Calculated properties

Compound  Space group  System  Functional  Remark  Result  experimental value
MoO(PO₄)  P4/n  -  r²SCAN+U  the magnetic order is undecided  magnetization M 0.1 μB per atom  -
BaMn₄SiP₂  P4/mmm  -  r2SCAN  -  enthalpy of formation -0.7 eV per atom  -
ZnF₂  P3₁21  -  PBE  -  enthalpy of formation -2.2 eV per atom  ZnF2 (P42/mnm): formation enthalpy -736.4 kJ/mol (298 K)
α-Sr2CrO4  I4/mmm  -  r²SCAN+U  -  mass density 5.29 g/cm3  -
Li₄Cr₃F₁₂  C2  -  r²SCAN+U  -  enthalpy of formation -3.1 eV per atom  -
TiRuAs  Pnma  -  r²SCAN, from the Fermi surface  -  average unscreened plasma frequency 2.60 eV  -
AgGaGeSe₄  I4̄  ion: Ag, by: vacancy, directions: 1  a learned potential (on structures that it relaxed and DFT didn't)  -  Ag vacancy migration barrier from a machine-learned potential 0.72 eV  -
Mn₃As₂  P3̄m1  -  r2SCAN  -  enthalpy of formation -0.4 eV per atom  -
Rb₄Cr₆S₇  Amm2  -  r²SCAN+rVV10  -  theoretical smallest direct gap 0.16 eV  -
Lu₃Rh₂In₄  P6̄  -  PBE  -  mass density 9.99 g/cm3; E_compound − E_competing phases -32 meV/atom; atomisation energy per atom 4.32 eV per atom; DOS(EF) 0.58 per eV per atom  -
CsMnCrSe2  I-4m2  -  r2SCAN  -  theoretical smallest direct gap 0.84 eV  -
CrFe₂Ni  P4/mmm  -  r2SCAN  -  mass density 7.92 g/cm3; E_compound − E_competing phases 78 meV/atom; atomisation energy per atom 4.35 eV per atom; DOS(EF) 0.36 per eV per atom  -
NaAcO2  C2/c  -  r2SCAN  -  ion-clamped dielectric constant (r²SCAN) 3.47  -
RbTlTe2  I4/mcm  -  HSEsol  -  cell volume per atom 36 Å³/atom  -
Sr[B(OH)₄]₂  P4/nnc  -  r²SCAN+rVV10  -  cell volume per atom 9 Å³/atom  -
CoMnF6  R-3  -  PBE  -  magnetization M 0.0 μB per atom  -
Tl5InS3  P3  -  r²SCAN+rVV10  -  theoretical electronic band gap 0.0 eV  -
LaZrSb  I4/mmm  -  r2SCAN  -  B0 72 GPa  -
Sr2CuWO6  I4/m  -  HSE06  -  theoretical electronic band gap 3.7 eV  -
CoCrO(PO₄)  C2/c  -  r²SCAN+U  -  magnetic polarization J 0.00 T; energy by which FM order is favored over the best competing order -17 meV per magnetic atom  -
ScNbN₂  R3̄m  -  r2SCAN  -  magnetization M 0.0 μB per atom  -
Ba₂LuInSe₅  Cmc2₁  -  r²SCAN+rVV10  -  B0 41 GPa  -
Gd₄Mg₅Ag₇  P4̄3m  -  PBE  -  cell volume per atom 22 Å³/atom  -
Ba4FeO5  P4/nmm  -  r²SCAN+U  -  magnetization M 0.0 μB per atom  -